Computed values

When an I_Se center in orthorhombic Cu2CdSnS2Se2 (space group Fmm2) (1 out of 8) is calculated with BLYP (remark: doubtful: it includes the strain energy of another functional's geometry), the substitution energy is 0.61 eV.
We ran DFT-r2SCAN on a S_N center (next to 4 Hf) in orthorhombic LaCuHf2N4 (space group Cmcm) (1 out of 16) (remark: doubtful: two programs disagree under PBEsol) and found that its substitution energy is 0.31 eV.
We ran PET-MAD-S 1.6+D3(BJ) (machine-learned potential) on a Ge_In center in trigonal YSc3In2N6 (space group P-3m1) (1 out of 8) and found that its substitution energy is 1.11 eV.
We ran DFT-r2SCAN on an In_Bi center (11-fold site) in a sheet of CuBi (1 out of 16) and found that its substitution energy is 0.03 eV.
We ran WC on Cu substituting for Li in Li3SrTa4O12 (space group Im-3) (1 in 6) (remark: doubtful: it includes the strain energy of another functional's geometry) and found that its substitution energy is 3.58 eV.
When Ge substituting for P in BaGaP2O8 (space group P-3) (1 in 6) is calculated with PET-OMat-S (machine-learned potential), the substitution energy is 5.26 eV.
When a Mo_Hf center (site 2 of 3) in trigonal Hf3Ti3C2N4 (space group P3m1) (1 out of 12) is calculated with DFT-r2SCAN, the substitution energy is 2.63 eV.
When a Sr_Ba center in orthorhombic BaZn2 (space group Imma) (1 out of 8) is calculated with r²SCAN+SOC (remark: doubtful: it includes the strain energy of another functional's geometry), the substitution energy is -0.05 eV.
When Ni substituting for Ru in MgLaRu2Ge2 (space group P4mm) (1 in 8) is calculated with DFT-r2SCAN, the substitution energy is 0.52 eV.
When a vanadium atom occupying a Ti lattice site in tetragonal ZrTi2Mo (space group P4/mmm) (1 out of 16) is calculated with DFT-r2SCAN, the substitution energy is 0.10 eV.
When Zn substituting for Ge in LaRh6Ge3As (space group P-6m2) (1 in 9) is calculated with rev-vdW-DF2 (remark: doubtful: it includes the strain energy of another functional's geometry), the substitution energy is 0.82 eV.
We ran DFT (LDA) on a Te_Sb center (site 3 of 7) in triclinic In2Ga2Al3Sb7 (space group P1) (1 out of 14) (remark: doubtful: it includes the strain energy of another functional's geometry) and found that its substitution energy is 0.23 eV.
We ran DFT-HSE06 on an In_Nb center in trigonal NbS (space group P3m1) (1 out of 18) and found that its substitution energy is 3.44 eV.
We ran rVV10 on a Ta_Bi center in skippenite (Bi2Se2Te) (1 out of 14) and found that its substitution energy is 0.76 eV.
We ran DFT-PBEsol on an Ag_Au center in orthorhombic Y7Au2Te2 (space group Imm2) (1 out of 6) and found that its substitution energy is 1.34 eV.
We ran r²SCAN-L on Pt substituting for Ru (5-fold site) in LaRu2Sb2 (space group Cmme) (1 in 12) (remark: doubtful: it includes the strain energy of another functional's geometry) and found that its substitution energy is -1.15 eV.